Calculated properties

1. gas-phase dipolar dissociation e⁻ + Ru(C2H4)(CO) → Ru(C2H4)⁻ + CO⁺ + e⁻: B2GP-PLYP-D3(BJ)//ωB97X-D3(BJ) (remark: not checked against measurements; a ground state's spin is unsure) 0 K thermochemical limit for the reaction 15.99 eV
2. gas-phase dissociative ionization e⁻ + Fe(CO)3(NCMe) → Fe(CO)2(NCMe) + CO⁺ + 2 e⁻, NCMe: acetonitrile: ωB97M-V//ωB97X-D3(BJ) (remark: not checked against measurements; a ground state's spin is unsure) 0 K thermochemical limit for the reaction 15.50 eV
3. gas-phase ion-pair formation e⁻ + PH2(SiMe3) → PH(SiMe3)⁺ (rearranged) + H⁻ + e⁻: ωB97M-V//ωB97X-D3(BJ) (remark: not checked against measurements) 0 K thermochemical limit for the reaction 9.78 eV
4. gas-phase dissociative ionization e⁻ + Y(OMe)2 → Y(OMe) + OCH3⁺ (rearranged) + 2 e⁻: PBE0-D3(BJ)//ωB97X-D3(BJ) (remark: not checked against measurements) 0 K thermochemical limit for the reaction 11.78 eV
5. gas-phase dissociative ionization e⁻ + NMe2Pr → (CH3)2NCHCH2CH3 + H⁺ + 2 e⁻, parent molecule: N,N-dimethylpropylamine: PBE0-D3(BJ)//ωB97X-D3(BJ) 0 K thermochemical limit for the reaction 17.34 eV
6. appearance of F⁺ from gaseous SiF2(NCO) under electron impact (co-products: SiF(NCO) + 2 e⁻): ωB97M-V//ωB97X-D3(BJ) (remark: not checked against measurements) 0 K thermochemical limit for the reaction 21.89 eV
7. dissociative electron attachment to gas-phase RhFCl2 yielding RhFCl⁻ + Cl: B2GP-PLYP-D3(BJ)//ωB97X-D3(BJ) (remark: not checked against measurements) 0 K thermochemical limit for the reaction -1.01 eV
8. the gas-phase dissociative ionization e⁻ + AlH3(C2H4) → AlH2(C2H4) + H⁺ + 2 e⁻: B2GP-PLYP-D3(BJ)//ωB97X-D3(BJ) (remark: not checked against measurements) 0 K thermochemical limit for the reaction 16.37 eV
9. gas-phase dissociative electron attachment e⁻ + (SiMe2OMe)2O → CH3OSi(CH3)2OSi(CH3)2OCH2 + H⁻, parent molecule: 1,3-dimethoxytetramethyldisiloxane: B2GP-PLYP-D3(BJ)//ωB97X-D3(BJ) (remark: not checked against measurements) 0 K thermochemical limit for the reaction 3.48 eV
10. process e⁻ + Ni(O2CH) → Ni⁻ + O2CH (DEA, gas phase): ωB97M-V//ωB97X-D3(BJ) (remark: not checked against measurements) 0 K thermochemical limit for the reaction 3.15 eV
11. the gas-phase dissociative electron attachment e⁻ + BCl(NH2)2 → BCl(NH2)⁻ + NH2: r2SCAN-D4//ωB97X-D3(BJ) (remark: not checked against measurements) 0 K thermochemical limit for the reaction 4.74 eV
12. gas-phase DEA pathway of MoCl(OH) with MoCl⁻ as the ionic fragment and OH as the neutral fragment: ωB97M-V//ωB97X-D3(BJ) (remark: not checked against measurements; a ground state's spin is unsure) 0 K thermochemical limit for the reaction 2.91 eV